First-principles data

DFT-PBEsol run on Si3Se4 in Pbam, uniaxial [010] strain of +1.6% (remark: doubtful: it relaxed to a cell whose proportions differ from the given one's by over 8%) finished: lowest ω_opt(Γ) (< 0 if imaginary) = 43.03 cm⁻¹
EAM (force field) run on PtCo2Ti in P4/mmm, under biaxial strain of -2.25% in the (001) plane (remark: doubtful: it relaxed to a cell whose proportions differ from the given one's by over 8%) finished: lowest ω_opt(Γ) (< 0 if imaginary) = 136.9 cm⁻¹
MACE-MPA-0 (machine-learned potential) run on NbCo3Si4 in R3 finished: lowest ω_opt(Γ) (< 0 if imaginary) = 144.0 cm⁻¹
DFT-r2SCAN run on SrPdO3 in C2/m, on the lattice of BaPdO3 finished: lowest ω_opt(Γ) (< 0 if imaginary) = -92.18 cm⁻¹, mean clamped-ion dielectric constant = 5.145, polarization-averaged long-wavelength refractive index = 2.268
SevenNet-0 (machine-learned potential) run on CaPb3Ga4O10 in P1 finished: lowest ω_opt(Γ) (< 0 if imaginary) = 27.48 cm⁻¹
PET-OMAD-S (machine-learned potential) run on In3Ga3As2Bi4 in Pmm2 (remark: metallic, and in good metals electrons carry most of the heat; the lattice part leaves out scattering by electrons, so may be too high) finished: lowest ω_opt(Γ) (< 0 if imaginary) = 22.38 cm⁻¹, mean phonon thermal conductivity κ_ph at a temperature of 300 K = 1.682 W/m-K, mean κ_lat of the monoisotopic crystal at T = 300 K = 1.685 W/m-K
GFN1-xTB (tight binding) run on GaAl2As3 in Cmc21 finished: lowest ω_opt(Γ) (< 0 if imaginary) = 42.80 cm⁻¹
DFT-r2SCAN run on Cs2InGaH4 in Amm2 finished: lowest ω_opt(Γ) (< 0 if imaginary) = 50.87 cm⁻¹
MEAM (force field) run on CoFe2 in I4/mmm finished: lowest ω_opt(Γ) (< 0 if imaginary) = 256.0 cm⁻¹
DFT-PBEsol run on YLaO3 in P21/m finished: lowest ω_opt(Γ) (< 0 if imaginary) = 95.21 cm⁻¹, mean clamped-ion dielectric constant = 3.823, polarization-averaged long-wavelength refractive index = 1.955
N12 run on cubic TaC, uniaxial [111] strain of +3% finished: lowest ω_opt(Γ) (< 0 if imaginary) = 573.0 cm⁻¹
DFT-r2SCAN run on RuTi4 in I4/m finished: lowest ω_opt(Γ) (< 0 if imaginary) = 111.3 cm⁻¹
MACE-MPA-0 (machine-learned potential) run on CuAg2AsO4 in I-4 finished: lowest ω_opt(Γ) (< 0 if imaginary) = -35.26 cm⁻¹
DFT-r2SCAN run on Ag2ScGaSSe3 in P1 finished: lowest ω_opt(Γ) (< 0 if imaginary) = 23.48 cm⁻¹, mean clamped-ion dielectric constant = 6.715, polarization-averaged long-wavelength refractive index = 2.591
DFT-r2SCAN run on InAg2 in Cmcm, under biaxial strain of -1.5% in the (001) plane (remark: doubtful: the k-mesh, or the interpolation on it, may be too coarse) finished: lowest ω_opt(Γ) (< 0 if imaginary) = 59.68 cm⁻¹
DFT-r2SCAN run on Al4P2AsSb in R3m finished: lowest ω_opt(Γ) (< 0 if imaginary) = 54.48 cm⁻¹, mean phonon thermal conductivity κ_ph at a temperature of 300 K = 35.96 W/m-K, κ_lat ⊥ c at 300 K = 44.48 W/m-K, mean κ_lat of the monoisotopic crystal at T = 300 K = 36.47 W/m-K
PET-OMAD-S (machine-learned potential) run on SnHg4Se3Te2 in R3m finished: lowest ω_opt(Γ) (< 0 if imaginary) = -29.03 cm⁻¹
PET-MAD-S 1.6 (machine-learned potential) run on MoSiSb in P4/nmm finished: lowest ω_opt(Γ) (< 0 if imaginary) = 105.5 cm⁻¹
r²SCAN+D3(BJ) run on Al3YO6 in R3 finished: lowest ω_opt(Γ) (< 0 if imaginary) = 165.9 cm⁻¹, mean clamped-ion dielectric constant = 3.481, polarization-averaged long-wavelength refractive index = 1.866, extraordinary minus ordinary refractive index = -0.040
PET-OMAD-S (machine-learned potential) run on V2GeSn in Pmm2 finished: lowest ω_opt(Γ) (< 0 if imaginary) = -128.0 cm⁻¹
DFT-r2SCAN run on HfTaWMo in Pmmm finished: lowest ω_opt(Γ) (< 0 if imaginary) = 115.1 cm⁻¹, electron-phonon coupling constant λ = 0.874, mean free path of electrons at 300 K = 4.131 nm
DFT-PBEsol run on SnInAgTi in Pmmm finished: lowest ω_opt(Γ) (< 0 if imaginary) = 88.95 cm⁻¹, electron-phonon coupling constant λ = 0.338, mean free path of electrons at 300 K = 8.767 nm
PET-OMAD-S (machine-learned potential) run on ZnO in F-43m, +2.4% uniaxial strain along [001] finished: lowest ω_opt(Γ) (< 0 if imaginary) = 371.6 cm⁻¹
PET-OMAD-S (machine-learned potential) run on Si2GeSn in Pmm2 finished: lowest ω_opt(Γ) (< 0 if imaginary) = 32.31 cm⁻¹
PET-OMat-S (machine-learned potential) run on NbTa2C2 in C2/c finished: lowest ω_opt(Γ) (< 0 if imaginary) = 115.9 cm⁻¹
DFT-r2SCAN run on MoCs2OCl5 in I4mm finished: lowest ω_opt(Γ) (< 0 if imaginary) = 25.92 cm⁻¹
SevenNet-0 (machine-learned potential) run on IrNiCo2Zr2 in C2/m finished: lowest ω_opt(Γ) (< 0 if imaginary) = 69.46 cm⁻¹
DFT-HSE06 run on GaCuV2 in P4/mmm finished: lowest ω_opt(Γ) (< 0 if imaginary) = 189.5 cm⁻¹
DFT-HSE06 run on CaMg5As4 in P-3m1 finished: lowest ω_opt(Γ) (< 0 if imaginary) = 62.00 cm⁻¹
PET-OMat-S (machine-learned potential) run on Ti2ZrAl6 in P6/mmm finished: lowest ω_opt(Γ) (< 0 if imaginary) = 105.2 cm⁻¹
PBEsol+D3(BJ) run on CO2 in P42/mnm, at 4 GPa finished: lowest ω_opt(Γ) (< 0 if imaginary) = 153.2 cm⁻¹
DFT-r2SCAN run on B7P2Bi3Sb2 in R3m, external pressure of 7.5 GPa finished: lowest ω_opt(Γ) (< 0 if imaginary) = 42.94 cm⁻¹